At the r2SCAN+rVV10 level, (Gd, F)-codoped HfO2 in the antipolar Pbca structure (12.5% cation and 6.25% anion substitution, respectively) (unstressed, disorder represented by a single Hf28Gd4O60F4 quasirandom cell) shows an effective coordination number of fluorine of 2.8 and a d_mean(F), bond length of 2.231 Å.
According to r2SCAN+rVV10, antipolar orthorhombic (Pbca) ZrO2 with N on 1.56% of the anion sites and F on 1.56% of the anion sites (unstrained Zr32O62NF supercell) has an effective coordination number of fluorine of 3.0 and a d_mean(F), bond length of 2.259 Å.